Simulation summary

1. GaSCl [P21/m]: LDA computed min. direct gap 2.792 eV
2. LuSbO4 [Cmmm]: LMBJ computed bandgap 3.0 eV
3. Mn4TiTa [F-43m]: r2SCAN (remark: doubtful) computed bandgap 0.0 eV
4. ordered MgS0.2Te0.8 [R3m]: r2SCAN ΔEf -1.1 eV/atom
5. Sc2Sr2O5 [P4/mmm]: MACE-MPA-0+D3(BJ) (machine-learned potential) lowest optical phonon frequency at Γ (imaginary shown as negative) -51.92 cm⁻¹
6. AlAgY [P-6m2]: HSEsol+SOC computed bandgap 0.0 eV
7. Pb2CdS2Se [P-3m1]: TASK computed min. direct gap 1.810 eV
8. K2LiYI6 [Fm-3m]: HSE06 lowest optical phonon frequency at Γ (imaginary shown as negative) -34.70 cm⁻¹